Calculated properties

r2SCAN+U+rVV10 run on TiN₂O₆ (space group P-1) finished: formation energy = -1.25 eV per atom
r2SCAN+rVV10 run on Sc₂SnO₄ (space group P2₁/c) finished: formation energy = -3.16 eV per atom
r2SCAN run on yttrium zirconate (space group P-1) finished: formation energy = -3.82 eV per atom [expt.: Y2Zr2O7 (Fm-3m): formation enthalpy -985.18 kcal/mol (298 K)]
HSE06 run on NaCaBiO₄ (space group P4₁22) finished: formation energy = -1.68 eV per atom